{"compound": "Cu2HgSnTe4", "space_group": "I-42m", "system": "r2SCAN structure", "method": "r2SCAN+SOC", "remark": "without dispersion, so weakly bound layers or chains may lie too far apart; its Fermi surface is small, so slight doping could change this greatly; it has a gap, or nearly one, in some functional, so may be no metal", "ballistic conductance per area (across the (001) plane) [×10¹⁵ S/m²]": 0.0151, "ballistic conductance per area (across the (100) plane) [×10¹⁵ S/m²]": 0.0156, "ballistic conductance per area (across the (110) plane) [×10¹⁵ S/m²]": 0.0165, "ballistic conductance per area (across the (101) plane) [×10¹⁵ S/m²]": 0.0167, "ballistic conductance per area (across the (111) plane) [×10¹⁵ S/m²]": 0.0172}
{"compound": "NbPtGe", "space_group": "Pnma, No. 62", "system": "DFT-r2SCAN optimised structure, b_0 < a_0 < c_0", "method": "LAK", "ballistic conductance per area (across the (111) plane) [×10¹⁵ S/m²]": 0.355}
{"compound": "B19 AuCd", "system": "DFT-r2SCAN optimised structure, b_0 < a_0 < c_0", "method": "r2SCAN+SOC", "ballistic conductance per area (across the (001) plane) [×10¹⁵ S/m²]": 0.760, "ballistic conductance per area (across the (100) plane) [×10¹⁵ S/m²]": 0.801, "ballistic conductance per area (across the (010) plane) [×10¹⁵ S/m²]": 0.802, "ballistic conductance per area (across the (110) plane) [×10¹⁵ S/m²]": 0.802, "ballistic conductance per area (across the (101) plane) [×10¹⁵ S/m²]": 0.798, "ballistic conductance per area (across the (011) plane) [×10¹⁵ S/m²]": 0.780}
{"compound": "Pd2In", "space_group": "Pnma", "system": "r2SCAN structure, axes b < a < c", "method": "GGA-PBEsol", "ballistic conductance per area (across the (111) plane) [×10¹⁵ S/m²]": 0.581}
{"compound": "LuNiAl₄", "space_group": "Cmcm, No. 63", "system": "crystal structure from r2SCAN, cell edges a, c, b in order of increasing length", "method": "r²SCAN", "ballistic conductance per area (across the (111) plane) [×10¹⁵ S/m²]": 0.540}
{"compound": "LuSi (lutetium monosilicide)", "space_group": "Cmcm, No. 63", "method": "HSE06", "remark": "not checked against measurements", "ballistic conductance per area (across the (111) plane) [×10¹⁵ S/m²]": 0.571, "ballistic conductance per area (mean over all planes) [×10¹⁵ S/m²]": 0.468}
{"compound": "Rh₃P₂", "space_group": "P4̄m2, No. 115", "system": "structure optimized with r2SCAN", "method": "HSE06", "remark": "the lattice has imaginary phonons at 295 K in one or more functionals", "ballistic conductance per area (across the (001) plane) [×10¹⁵ S/m²]": 0.502, "ballistic conductance per area (across the (100) plane) [×10¹⁵ S/m²]": 0.476, "ballistic conductance per area (across the (110) plane) [×10¹⁵ S/m²]": 0.448, "ballistic conductance per area (across the (101) plane) [×10¹⁵ S/m²]": 0.467, "ballistic conductance per area (across the (111) plane) [×10¹⁵ S/m²]": 0.448}
{"compound": "SrSn4", "space_group": "Cmcm", "system": "r2SCAN structure, axes a < c < b", "method": "r²SCAN", "ballistic conductance per area (across the (001) plane) [×10¹⁵ S/m²]": 0.472, "ballistic conductance per area (across the (100) plane) [×10¹⁵ S/m²]": 0.589, "ballistic conductance per area (across the (010) plane) [×10¹⁵ S/m²]": 0.477, "ballistic conductance per area (across the (110) plane) [×10¹⁵ S/m²]": 0.579, "ballistic conductance per area (across the (101) plane) [×10¹⁵ S/m²]": 0.558, "ballistic conductance per area (across the (011) plane) [×10¹⁵ S/m²]": 0.466}
{"compound": "LaAu", "space_group": "Cmcm, No. 63", "system": "crystal structure from r2SCAN, cell edges a, c, b in order of increasing length", "method": "r²SCAN", "ballistic conductance per area (across the (111) plane) [×10¹⁵ S/m²]": 0.479}
{"compound": "Pd₂B", "space_group": "Pnnm, No. 58", "method": "r²SCAN", "remark": "not checked against measurements", "ballistic conductance per area (across the (001) plane) [×10¹⁵ S/m²]": 0.431, "ballistic conductance per area (across the (100) plane) [×10¹⁵ S/m²]": 0.589, "ballistic conductance per area (across the (010) plane) [×10¹⁵ S/m²]": 0.860, "ballistic conductance per area (across the (110) plane) [×10¹⁵ S/m²]": 0.698, "ballistic conductance per area (across the (101) plane) [×10¹⁵ S/m²]": 0.519, "ballistic conductance per area (across the (011) plane) [×10¹⁵ S/m²]": 0.547}
{"compound": "Zr₃Rh₅", "space_group": "Cmcm, No. 63", "system": "r²SCAN geometry, b < c < a setting", "method": "r²SCAN", "ballistic conductance per area (across the (001) plane) [×10¹⁵ S/m²]": 0.271, "ballistic conductance per area (across the (100) plane) [×10¹⁵ S/m²]": 0.308, "ballistic conductance per area (across the (010) plane) [×10¹⁵ S/m²]": 0.283, "ballistic conductance per area (across the (110) plane) [×10¹⁵ S/m²]": 0.296, "ballistic conductance per area (across the (101) plane) [×10¹⁵ S/m²]": 0.306, "ballistic conductance per area (across the (011) plane) [×10¹⁵ S/m²]": 0.281}
{"compound": "tetragonal tungsten disilicide", "system": "structure optimized with r2SCAN", "method": "r2SCAN+SOC", "ballistic conductance per area (across the (001) plane) [×10¹⁵ S/m²]": 0.133, "ballistic conductance per area (across the (100) plane) [×10¹⁵ S/m²]": 0.125, "ballistic conductance per area (across the (110) plane) [×10¹⁵ S/m²]": 0.127, "ballistic conductance per area (across the (101) plane) [×10¹⁵ S/m²]": 0.141, "ballistic conductance per area (across the (111) plane) [×10¹⁵ S/m²]": 0.135}
{"compound": "Ca₂MgPt₂", "space_group": "Immm, No. 71", "method": "TASK", "remark": "not checked against measurements", "ballistic conductance per area (across the (001) plane) [×10¹⁵ S/m²]": 0.378, "ballistic conductance per area (across the (100) plane) [×10¹⁵ S/m²]": 0.520, "ballistic conductance per area (across the (010) plane) [×10¹⁵ S/m²]": 0.576, "ballistic conductance per area (across the (110) plane) [×10¹⁵ S/m²]": 0.553, "ballistic conductance per area (across the (101) plane) [×10¹⁵ S/m²]": 0.523, "ballistic conductance per area (across the (011) plane) [×10¹⁵ S/m²]": 0.535}
{"compound": "TaNiB₂", "space_group": "Pnma, No. 62", "system": "DFT-r2SCAN optimised structure, b_0 < a_0 < c_0", "method": "r2SCAN+SOC", "ballistic conductance per area (across the (001) plane) [×10¹⁵ S/m²]": 0.186, "ballistic conductance per area (across the (100) plane) [×10¹⁵ S/m²]": 0.428, "ballistic conductance per area (across the (010) plane) [×10¹⁵ S/m²]": 0.335, "ballistic conductance per area (across the (110) plane) [×10¹⁵ S/m²]": 0.337, "ballistic conductance per area (across the (101) plane) [×10¹⁵ S/m²]": 0.366, "ballistic conductance per area (across the (011) plane) [×10¹⁵ S/m²]": 0.321}
{"compound": "orthorhombic dimolybdenum carbide", "system": "crystal structure from r2SCAN, cell edges a, c, b in order of increasing length", "method": "HSE06", "ballistic conductance per area (across the (001) plane) [×10¹⁵ S/m²]": 0.734, "ballistic conductance per area (across the (100) plane) [×10¹⁵ S/m²]": 0.724, "ballistic conductance per area (across the (010) plane) [×10¹⁵ S/m²]": 0.572, "ballistic conductance per area (across the (110) plane) [×10¹⁵ S/m²]": 0.692, "ballistic conductance per area (across the (101) plane) [×10¹⁵ S/m²]": 0.745, "ballistic conductance per area (across the (011) plane) [×10¹⁵ S/m²]": 0.682}
{"compound": "CaPd₅", "space_group": "P6/mmm, No. 191", "method": "HSE06", "remark": "not checked against measurements; this method has a lower state, which isn't used", "ballistic conductance per area (across the (0001) plane) [×10¹⁵ S/m²]": 0.848, "ballistic conductance per area (across the (10-10) plane) [×10¹⁵ S/m²]": 0.575, "ballistic conductance per area (across the (11-20) plane) [×10¹⁵ S/m²]": 0.582, "ballistic conductance per area (across the (10-11) plane) [×10¹⁵ S/m²]": 0.809, "ballistic conductance per area (mean over all planes) [×10¹⁵ S/m²]": 0.728}